Simulation summary

Crystal & Space group & Functional & Result \\
\hline
hexagonal Ba$_3$Ir(CN)$_3$ & P6$_3$/m & r2SCAN meta-GGA & average on-site force constant of Ba 77 N/m; average on-site force constant of Ir 433 N/m; average on-site force constant of C 551 N/m; average on-site force constant of N 419 N/m \\
tetragonal Al$_2$BiP & I$\bar{4}$2d & r²SCAN+rVV10 & average on-site force constant of Al 144 N/m; average on-site force constant of Bi 144 N/m; average on-site force constant of P 175 N/m \\
tetragonal BiOCl & P4/nmm & r²SCAN+rVV10 & average on-site force constant of Bi 160 N/m; average on-site force constant of O 151 N/m; average on-site force constant of Cl 53 N/m \\
monoclinic Tb$_2$OS$_2$ & P2$_1$/c & r2SCAN meta-GGA & average on-site force constant of Tb 173 N/m; average on-site force constant of O 170 N/m; average on-site force constant of S 111 N/m \\
diaspore (AlO(OH)) & Pnma & r2SCAN meta-GGA & average on-site force constant of Al 344 N/m; average on-site force constant of O 362 N/m; average on-site force constant of H 228 N/m \\
tetragonal SrCaW$_2$O$_8$ & I$\bar{4}$m2 & r2SCAN meta-GGA & average on-site force constant of Sr 138 N/m; average on-site force constant of Ca 83 N/m; average on-site force constant of W 1084 N/m; average on-site force constant of O 275 N/m \\
NiCoF4 & Cmmm & r²SCAN+U & average on-site force constant of Ni 230 N/m; average on-site force constant of Co 216 N/m; average on-site force constant of F 124 N/m \\
cubic K$_3$BiTe$_3$ & P2$_1$3 & r²SCAN+rVV10 & average on-site force constant of K 27 N/m; average on-site force constant of Bi 102 N/m; average on-site force constant of Te 58 N/m \\
PrBi2O4Cl & P4/mmm & r2SCAN meta-GGA & average on-site force constant of Pr 208 N/m; average on-site force constant of Bi 200 N/m; average on-site force constant of O 146 N/m; average on-site force constant of Cl 26 N/m \\
monoclinic SiH$_2$ & P2$_1$/m & r²SCAN+rVV10 & average on-site force constant of Si 339 N/m; average on-site force constant of H 109 N/m \\
hexagonal Hf & P6$_3$/mmc & r2SCAN meta-GGA & average on-site force constant of Hf 104 N/m \\
magnesioferrite (MgFe$_2$O$_4$) & - & r²SCAN+U & average on-site force constant of Mg 187 N/m; average on-site force constant of Fe 248 N/m; average on-site force constant of O 199 N/m \\
tetragonal CuAlSnSe$_4$ & I$\bar{4}$ & r²SCAN+rVV10 & average on-site force constant of Cu 62 N/m; average on-site force constant of Al 168 N/m; average on-site force constant of Sn 186 N/m; average on-site force constant of Se 128 N/m \\
tetragonal AgCuPO$_4$ & I$\bar{4}$ & r2SCAN meta-GGA & average on-site force constant of Ag 68 N/m; average on-site force constant of Cu 174 N/m; average on-site force constant of P 904 N/m; average on-site force constant of O 315 N/m \\
monoclinic Tl$_4$SiS$_4$ & Cc & r²SCAN+rVV10 & average on-site force constant of Tl 33 N/m; average on-site force constant of Si 288 N/m; average on-site force constant of S 112 N/m \\
Li4(O2)9 & P21/c & r2SCAN meta-GGA & average on-site force constant of Li 52 N/m; average on-site force constant of O 315 N/m \\
Ca2Hf3O8 & C2/m & r2SCAN meta-GGA & average on-site force constant of Ca 121 N/m; average on-site force constant of Hf 400 N/m; average on-site force constant of O 201 N/m \\
Cu2HgGeSe3S & Cm & r2SCAN meta-GGA & average on-site force constant of Cu 61 N/m; average on-site force constant of Hg 63 N/m; average on-site force constant of Ge 190 N/m; average on-site force constant of Se 128 N/m; average on-site force constant of S 137 N/m \\
tetragonal AgZn$_2$InTe$_4$ & I$\bar{4}$2m & r²SCAN+rVV10 & average on-site force constant of Ag 58 N/m; average on-site force constant of Zn 79 N/m; average on-site force constant of In 121 N/m; average on-site force constant of Te 117 N/m \\
rock-salt VN & Fm-3m & r2SCAN meta-GGA & average on-site force constant of V 157 N/m; average on-site force constant of N 219 N/m \\
monoclinic K$_2$SiO$_2$(NH$_2$)$_2$ & P2$_1$/c & r2SCAN meta-GGA & average on-site force constant of K 44 N/m; average on-site force constant of Si 703 N/m; average on-site force constant of O 248 N/m; average on-site force constant of N 640 N/m; average on-site force constant of H 258 N/m \\
Ba3Zr2MoO9 & C2/m & r²SCAN+U & average on-site force constant of Ba 96 N/m; average on-site force constant of Zr 349 N/m; average on-site force constant of Mo 414 N/m; average on-site force constant of O 162 N/m \\
SrCaYBiO6 & P-1 & r2SCAN meta-GGA & average on-site force constant of Sr 123 N/m; average on-site force constant of Ca 99 N/m; average on-site force constant of Y 245 N/m; average on-site force constant of Bi 484 N/m; average on-site force constant of O 155 N/m \\
Li$_4$Al$_3$Ge$_3$O$_{12}$Cl sodalite & - & r2SCAN meta-GGA & average on-site force constant of Li 51 N/m; average on-site force constant of Al 473 N/m; average on-site force constant of Ge 634 N/m; average on-site force constant of O 303 N/m; average on-site force constant of Cl 27 N/m \\
orthorhombic Cs$_2$Al$_2$As$_2$O$_7$ & Imm2 & r2SCAN meta-GGA & average on-site force constant of Cs 29 N/m; average on-site force constant of Al 452 N/m; average on-site force constant of As 447 N/m; average on-site force constant of O 262 N/m \\
CaBe2Ge2-type LaNi$_2$As$_2$ & - & r2SCAN meta-GGA & average on-site force constant of La 108 N/m; average on-site force constant of Ni 92 N/m; average on-site force constant of As 143 N/m \\
cubic Ba$_2$RuH$_6$ & Fm$\bar{3}$m & r2SCAN meta-GGA & average on-site force constant of Ba 76 N/m; average on-site force constant of Ru 390 N/m; average on-site force constant of H 70 N/m \\
trigonal Pr$_2$O$_2$S & P$\bar{3}$m1 & r2SCAN meta-GGA & average on-site force constant of Pr 201 N/m; average on-site force constant of O 144 N/m; average on-site force constant of S 101 N/m \\
Mg(HSO4)2 & P21/c & r2SCAN meta-GGA & average on-site force constant of Mg 155 N/m; average on-site force constant of H 240 N/m; average on-site force constant of S 1309 N/m; average on-site force constant of O 426 N/m \\
trigonal Ba$_3$Sb$_2$ & P$\bar{3}$m1 & r²SCAN+rVV10 & average on-site force constant of Ba 47 N/m; average on-site force constant of Sb 60 N/m \\
Zr2N2Se & P63/mmc & r2SCAN meta-GGA & average on-site force constant of Zr 275 N/m; average on-site force constant of N 235 N/m; average on-site force constant of Se 127 N/m \\
perovskite KNiF3 & Pm-3m & r²SCAN+U & average on-site force constant of K 44 N/m; average on-site force constant of Ni 237 N/m; average on-site force constant of F 100 N/m \\